First-principles data

rev-vdW-DF2 predicts that Rh(PF3) adsorbed on Si-terminated MnP-type RhSi(011) (axes b < a < c) precovered with 15.2 Si per nm² (1.58 nm² cell) has a d_min(Rh–Si), adsorbate Rh to surface Si of 2.32 angstrom, an internal Rh-P bond length of the adsorbate of 2.22 angstrom and a r_max(F–P), adsorbate-internal bonds of 1.59 angstrom.